r²SCAN predicts that a gallium substitutional on aluminum adjacent to a germanium substitutional on aluminum in α-Al₂O₃ in R3̄c (charge -1, atom: O with 2 Al at 1.81 to 1.83 Å, 1 Ga at 2.00 Å and 1 Ge at 2.30 Å, 2.0 Å from the defect) has a ground-state partial charge on oxygen from Bader analysis of -1.54 e and a change in O Bader charge relative to the perfect crystal of 0.14 e.

r2SCAN on r2SCAN+rVV10 geometries predicts that an O atom (in C2H3O2; bonded to C, and to Hf of the surface) of reacted acetic acid (split into C2H3O2 (on Hf) and H (on O)) on bare a-HfO₂ (θ = 0.84 nm⁻²) (remark: one small patch, and a learned potential made the glass; other products may be lower) has an initial-state Bader charge of O (no core hole) of -1.26 e, a q_Bader(O) with the core hole (hole charge included) of -0.73 e and a number of electrons gained by the adsorbate on core-hole formation from Bader analysis, which overestimates the charge transfer of 0.22.

r2SCAN on r2SCAN+rVV10 geometries gives a surface O atom (bonded to H and Zn, and to Zr of the adsorbate; donating an H bond to O; 0.6 Å above the adsorbate-free surface's top heavy atom) beside the adsorbed product of the step O-H* + ZrCp(NMe2)3 → O-Zr(C5H5)(NMe2)2* + HNMe2 on hydroxylated wurtzite ZnO(0001) with a bridging OH density of 5.6 × 10¹⁴ cm⁻² (θ = 0.92 nm⁻²) (remark: the slab has an unscreened polarization field; the product may have lower forms) an initial-state Bader charge of O (no core hole) of -1.35 e and a q_Bader(O) with the core hole (hole charge included) of -0.83 e.